Simulation summary

[r2SCAN+U+rVV10] monoclinic CoCrCl₆ in C2: avg. Bader charge (Co) = 1.22 e, avg. Bader charge (Cr) = 1.65 e, avg. Bader charge (Cl) = -0.48 e
[r2SCAN+rVV10] orthorhombic PaTl₃Po₄ in Cmmm: avg. Bader charge (Pa) = 1.71 e, avg. Bader charge (Tl) = 0.38 e, avg. Bader charge (Po) = -0.72 e
[r2SCAN+U] Ce2SeF4 in R-3m: avg. Bader charge (Ce) = 2.24 e, avg. Bader charge (Se) = -1.27 e, avg. Bader charge (F) = -0.80 e
[r2SCAN+rVV10] monoclinic C₆H₁₆I₂N₂Pt in C2/c: avg. Bader charge (N) = -1.01 e, avg. Bader charge (H) = 0.05 e, avg. Bader charge (Pt) = 0.29 e, avg. Bader charge (C) = 0.27 e, avg. Bader charge (I) = -0.35 e
[r2SCAN+rVV10] orthorhombic La₃GaN in Cmcm: avg. Bader charge (La) = 1.15 e, avg. Bader charge (Ga) = -1.64 e, avg. Bader charge (N) = -1.82 e
[r2SCAN] Fe3Pd4Cu in I4/mmm: avg. Bader charge (Fe) = 0.65 e, avg. Bader charge (Pd) = -0.52 e, avg. Bader charge (Cu) = 0.11 e
[r2SCAN] monoclinic Ce(SH)₂Br in P2₁/m: avg. Bader charge (Ce) = 1.97 e, avg. Bader charge (H) = -0.03 e, avg. Bader charge (S) = -0.61 e, avg. Bader charge (Br) = -0.71 e
[r2SCAN] HfGe2 in Cmcm: avg. Bader charge (Hf) = 1.52 e, avg. Bader charge (Ge) = -0.76 e